Calculated properties

At the DFT (r2SCAN) level, an O atom (bonded to 3 In and 1 Zn; 2.66 Å from the defect) at an O vacancy (charge +2; the missing O was bonded to 2 In and 1 Zn; nearest metals In at 2.2 Å, Zn at 2.4 Å, In at 2.4 Å, In at 3.1 Å and Zn at 3.2 Å) in amorphous phase of In-Ga-Zn-O with 2:1:1 cation stoichiometry (remark: such values missed their lab check; a learned potential made the glass) shows a quadrupole coupling C_Q of ¹⁷O of -3.01 MHz and a field-gradient asymmetry η of 0.50. At the DFT (r2SCAN) level, an O atom (bonded to 3 In and 1 Zn; 3.58 Å from the defect) at interstitial H (charge +1; as a hydroxyl; nearest metals Zn at 2.3 Å, Zn at 2.3 Å, Zn at 2.7 Å, Zn at 2.7 Å and Ga at 2.8 Å) in amorphous phase of In-Ga-Zn-O with 2:1:3 cation stoichiometry (remark: such values missed their lab check; a learned potential made the glass) shows a quadrupole coupling C_Q of ¹⁷O of 1.45 MHz and a field-gradient asymmetry η of 0.87. At the DFT (r2SCAN) level, an O atom (bonded to 3 In; 3.11 Å from the defect) at interstitial H (charge -1; as H on metal; nearest metals In at 1.9 Å, In at 2.1 Å, In at 3.6 Å, In at 3.7 Å and In at 3.8 Å) in amorphous In-Zn mixed oxide with a molar In-to-Zn ratio of 2:1 (remark: such values missed their lab check; a learned potential made the glass; usually not the lowest form at this charge) shows a quadrupole coupling C_Q of ¹⁷O of 4.68 MHz and a field-gradient asymmetry η of 0.81. At the HSE06 on r²SCAN geometries level, an O atom (bonded to 2 In and 1 Zn; 3.79 Å from the defect) at interstitial H (charge -1; as a hydroxyl; nearest metals Ga at 2.4 Å, Ga at 2.5 Å, Ga at 2.7 Å, In at 2.8 Å and Ga at 2.9 Å) in amorphous InGaZnO4 (remark: such values missed their lab check; a learned potential made the glass; it may ionize in a larger cell; metals trap two of the electrons, and in HSE06 such forms are almost never as stable as charge +1) shows a quadrupole coupling C_Q of ¹⁷O of 5.05 MHz. According to DFT (r2SCAN), an O atom (neighbours Ga at 1.85 Å (which has 4 O), Zn at 2.03 Å (4 O), In at 2.12 Å (5 O); 3.22 Å from the defect) at an O vacancy (charge 0; the missing O was bonded to 3 In; nearest metals In at 1.3 Å, In at 2.2 Å, In at 3.0 Å, Zn at 3.3 Å and In at 3.3 Å) in amorphous phase of In-Ga-Zn-O with 5:1:6 cation stoichiometry (remark: such values missed their lab check; a learned potential made the glass; includes a lasting rearrangement of the glass) has a quadrupole coupling C_Q of ¹⁷O of 5.57 MHz and a field-gradient asymmetry η of 0.14. At the HSE06 on r²SCAN geometries level, an O atom (bonded to 1 In and 2 Ga; 1.85 Å from the defect) at interstitial H (charge +1; as a hydroxyl; nearest metals In at 2.6 Å, Ga at 2.8 Å, In at 2.8 Å, Ga at 3.0 Å and Ga at 3.0 Å) in amorphous In-Ga oxide (In:Ga = 1:1) (remark: such values missed their lab check; a learned potential made the glass) shows a quadrupole coupling C_Q of ¹⁷O of 3.62 MHz. According to HSE06 on r²SCAN geometries, an O atom (bonded to 4 In; to 3 In without the defect; 3.73 Å from the defect) at an O vacancy holding one H (charge -1; as H on metal; the missing O was bonded to 3 In and 1 Zn; nearest metals In at 1.9 Å, Zn at 2.3 Å, In at 2.3 Å, In at 2.5 Å and In at 3.7 Å) in amorphous phase of In-Ga-Zn-O with 5:1:3 cation stoichiometry (remark: such values missed their lab check; a learned potential made the glass; it may ionize in a larger cell; metals trap two of the electrons, and in HSE06 such forms are almost never as stable as charge +1) has a quadrupole coupling C_Q of ¹⁷O of 2.29 MHz. According to HSE06 on r²SCAN geometries, an O atom (of a hydroxyl; neighbours Zn at 1.93 Å (which has 4 O), Zn at 1.98 Å (4 O); H at 0.980 Å; 0.98 Å from the defect) at interstitial H (charge -1; as a hydroxyl; nearest metals Zn at 2.4 Å, Zn at 2.5 Å, Zn at 2.6 Å, Ga at 2.6 Å and Zn at 3.0 Å) in amorphous phase of In-Ga-Zn-O with 1:3:6 cation stoichiometry (remark: such values missed their lab check; a learned potential made the glass; metals trap two of the electrons, and in HSE06 such forms are almost never as stable as charge +1; includes a lasting rearrangement of the glass) has a quadrupole coupling C_Q of ¹⁷O of 6.06 MHz and a field-gradient asymmetry η of 0.73. At the LAK on r²SCAN geometries level, an O atom (bonded to 1 Ga and 2 Zn; 2.89 Å from the defect) at an O vacancy (charge +2; the missing O was bonded to 1 Ga and 2 Zn; nearest metals Zn at 2.5 Å, Zn at 2.5 Å, Ga at 2.9 Å, Ga at 3.1 Å and Ga at 3.4 Å) in amorphous Ga-Zn oxide (Ga:Zn = 1:2) (remark: such values missed their lab check; a learned potential made the glass; includes a lasting rearrangement of the glass; the sign means little, as η is near 1) shows a quadrupole coupling C_Q of ¹⁷O of -2.93 MHz. According to HSE06 on r²SCAN geometries, an O atom (bonded to 3 Zn; to 4 Zn without the defect; 3.51 Å from the defect) at an O vacancy holding two H (charge 0; as two H on metals; the missing O was bonded to 3 In and 1 Zn; nearest metals In at 2.1 Å, Zn at 2.3 Å, In at 2.5 Å, In at 2.6 Å and Zn at 3.4 Å) in amorphous phase of In-Ga-Zn-O with 1:1:2 cation stoichiometry (remark: such values missed their lab check; a learned potential made the glass; includes a lasting rearrangement of the glass) has a quadrupole coupling C_Q of ¹⁷O of 3.73 MHz. At the LAK on r²SCAN geometries level, an O atom (bonded to 1 In, 1 Ga and 1 Zn; 3.74 Å from the defect) at interstitial H (charge -1; as a hydroxyl; nearest metals In at 2.6 Å, In at 2.6 Å, In at 2.8 Å, Zn at 3.1 Å and In at 3.2 Å) in amorphous phase of In-Ga-Zn-O with 2:2:1 cation stoichiometry (remark: such values missed their lab check; a learned potential made the glass; metals trap two of the electrons, and in HSE06 such forms are almost never as stable as charge +1; includes a lasting rearrangement of the glass) shows a quadrupole coupling C_Q of ¹⁷O of 4.91 MHz. According to LAK on r²SCAN geometries, an O atom (bonded to 1 In, 2 Ga and 1 Zn; 2.82 Å from the defect) at an O vacancy (charge 0; the missing O was bonded to 2 In, 1 Ga and 1 Zn; nearest metals Zn at 1.7 Å, Ga at 1.7 Å, In at 2.6 Å, In at 3.0 Å and In at 3.7 Å) in amorphous phase of In-Ga-Zn-O with 3:2:1 cation stoichiometry (remark: such values missed their lab check; a learned potential made the glass) has a quadrupole coupling C_Q of ¹⁷O of 1.87 MHz. According to HSE06 on r²SCAN geometries, an O atom (bonded to 4 In at 2.20 to 2.51 Å) in amorphous In-Ga-Zn oxide (In:Ga:Zn = 3:1:1) (defect-free, quenched sample 2) (remark: such values missed their lab check; a learned potential made the glass) has a quadrupole coupling C_Q of ¹⁷O of 1.34 MHz. According to r²SCAN with semicore states, an O atom (bonded to 1 In and 3 Zn at 1.93 to 2.26 Å) in amorphous In-Zn mixed oxide with a molar In-to-Zn ratio of 1:3 (defect-free, quenched sample 1) (remark: such values missed their lab check; a learned potential made the glass) has a quadrupole coupling C_Q of ¹⁷O of 3.15 MHz. According to LAK on r²SCAN geometries, an O atom (bonded to 2 In and 1 Ga; 3.91 Å from the defect) at interstitial H (charge +1; as a hydroxyl; nearest metals Ga at 2.3 Å, Ga at 2.5 Å, Zn at 2.7 Å, Ga at 3.3 Å and In at 3.3 Å) in amorphous phase of In-Ga-Zn-O with 2:1:2 cation stoichiometry (remark: such values missed their lab check; a learned potential made the glass; includes a lasting rearrangement of the glass) has a quadrupole coupling C_Q of ¹⁷O of 3.92 MHz. At the DFT (r2SCAN) level, an O atom (bonded to 2 In and 1 Ga; 2.32 Å from the defect) at interstitial H (charge -1; as H on metal; nearest metals In at 1.8 Å, In at 2.0 Å, Ga at 2.1 Å, In at 2.6 Å and In at 3.5 Å) in amorphous phase of In-Ga-Zn-O with 4:2:3 cation stoichiometry (remark: such values missed their lab check; a learned potential made the glass; usually not the lowest form at this charge) shows a quadrupole coupling C_Q of ¹⁷O of 4.13 MHz and a field-gradient asymmetry η of 0.40. At the HSE06 on r²SCAN geometries level, an O atom (bonded to 4 In; 3.93 Å from the defect) at an O vacancy (charge 0; the missing O was bonded to 4 In; nearest metals In at 2.0 Å, In at 2.0 Å, In at 2.5 Å, In at 3.0 Å and Zn at 3.4 Å) in amorphous In-Ga-Zn oxide (In:Ga:Zn = 10:1:1) (remark: such values missed their lab check; a learned potential made the glass; it may ionize in a larger cell) shows a quadrupole coupling C_Q of ¹⁷O of -2.13 MHz. At the HSE06 on r²SCAN geometries level, an O atom (bonded to 2 Ga and 1 Zn; 3.02 Å from the defect) at interstitial H (charge +1; as a hydroxyl; nearest metals Ga at 2.5 Å, Ga at 2.5 Å, Zn at 2.5 Å, Zn at 2.5 Å and Ga at 2.6 Å) in amorphous Ga-Zn mixed oxide with a molar Ga-to-Zn ratio of 5:1 (remark: such values missed their lab check; a learned potential made the glass; includes a lasting rearrangement of the glass) shows a quadrupole coupling C_Q of ¹⁷O of 5.32 MHz. At the LAK on r²SCAN geometries level, an O atom (bonded to 1 In and 3 Zn at 1.93 to 2.14 Å) in amorphous In-Zn mixed oxide with a molar In-to-Zn ratio of 1:2 (defect-free, quenched sample 1) (remark: such values missed their lab check; a learned potential made the glass) shows a quadrupole coupling C_Q of ¹⁷O of -4.05 MHz. According to DFT (r2SCAN), an O atom (bonded to 4 Ga; 2.70 Å from the defect) at interstitial H (charge -1; as a hydroxyl; nearest metals Ga at 2.3 Å, Ga at 2.5 Å, Ga at 2.6 Å, Ga at 2.9 Å and Ga at 3.2 Å) in amorphous Ga2O3 (remark: such values missed their lab check; a learned potential made the glass; metals trap two of the electrons, and in HSE06 such forms are almost never as stable as charge +1; includes a lasting rearrangement of the glass) has a quadrupole coupling C_Q of ¹⁷O of -2.75 MHz and a field-gradient asymmetry η of 0.26. At the HSE06 on r²SCAN geometries level, an O atom (bonded to 3 In and 1 Zn; 3.15 Å from the defect) at an O vacancy (charge +2; the missing O was bonded to 1 In and 3 Zn; nearest metals Zn at 2.0 Å, Zn at 2.2 Å, Zn at 2.5 Å, In at 2.6 Å and Zn at 3.4 Å) in amorphous In-Zn mixed oxide with a molar In-to-Zn ratio of 1:1 (remark: such values missed their lab check; a learned potential made the glass) shows a quadrupole coupling C_Q of ¹⁷O of -2.60 MHz. At the HSE06 on r²SCAN geometries level, an O atom (bonded to 2 Ga and 1 Zn; 2.47 Å from the defect) at an O vacancy holding two H (charge +2; as one H on metal and a hydroxyl; the missing O was bonded to 3 Ga; nearest metals Ga at 1.6 Å, Ga at 2.0 Å, Ga at 2.7 Å, Ga at 3.4 Å and Ga at 3.4 Å) in amorphous Ga-Zn mixed oxide with a molar Ga-to-Zn ratio of 2:1 (remark: such values missed their lab check; a learned potential made the glass; includes a lasting rearrangement of the glass) shows a quadrupole coupling C_Q of ¹⁷O of 6.01 MHz. According to DFT (r2SCAN), an O atom (bonded to 2 In and 2 Ga; 3.58 Å from the defect) at an O vacancy holding two H (charge +2; as one H on metal and a hydroxyl; the missing O was bonded to 1 In and 3 Ga; nearest metals Ga at 1.9 Å, Ga at 2.2 Å, Ga at 2.3 Å, In at 2.5 Å and Ga at 3.6 Å) in amorphous In-Ga mixed oxide with a molar In-to-Ga ratio of 1:5 (remark: such values missed their lab check; a learned potential made the glass) has a quadrupole coupling C_Q of ¹⁷O of -2.61 MHz and a field-gradient asymmetry η of 0.23. At the DFT (r2SCAN) level, an O atom (bonded to 2 In and 2 Ga; 3.11 Å from the defect) at interstitial H (charge -1; as a hydroxyl; nearest metals Ga at 2.5 Å, Ga at 2.6 Å, Ga at 2.6 Å, Ga at 2.6 Å and In at 2.6 Å) in amorphous In-Ga-Zn oxide (In:Ga:Zn = 1:2:1) (remark: such values missed their lab check; a learned potential made the glass; metals trap two of the electrons, and in HSE06 such forms are almost never as stable as charge +1) shows a quadrupole coupling C_Q of ¹⁷O of 1.75 MHz and a field-gradient asymmetry η of 0.34. At the HSE06 on r²SCAN geometries level, an O atom (bonded to 3 In; 3.00 Å from the defect) at an O vacancy (charge +2; the missing O was bonded to 2 In and 1 Ga; nearest metals Ga at 1.8 Å, In at 2.5 Å, In at 2.6 Å, In at 2.9 Å and In at 3.4 Å) in amorphous In-Ga oxide (In:Ga = 2:1) (remark: such values missed their lab check; a learned potential made the glass; includes a lasting rearrangement of the glass) shows a quadrupole coupling C_Q of ¹⁷O of 4.31 MHz. According to r²SCAN with semicore states, an O atom (bonded to 3 In at 2.07 to 2.12 Å) in amorphous In2O3 (defect-free, quenched sample 1) (remark: such values missed their lab check; a learned potential made the glass) has a quadrupole coupling C_Q of ¹⁷O of 5.55 MHz. At the DFT (r2SCAN) level, an O atom (of a hydroxyl; neighbours Ga at 1.94 Å (which has 5 O), Zn at 2.00 Å (4 O); H at 0.969 Å; 0.97 Å from the defect) at interstitial H (charge -1; as a hydroxyl; nearest metals Ga at 2.4 Å, Zn at 2.5 Å, In at 3.1 Å, Ga at 3.4 Å and Zn at 3.7 Å) in amorphous phase of In-Ga-Zn-O with 1:3:2 cation stoichiometry (remark: such values missed their lab check; a learned potential made the glass; it may ionize in a larger cell; metals trap two of the electrons, and in HSE06 such forms are almost never as stable as charge +1; the sign means little, as η is near 1) shows a quadrupole coupling C_Q of ¹⁷O of 7.06 MHz and a field-gradient asymmetry η of 1.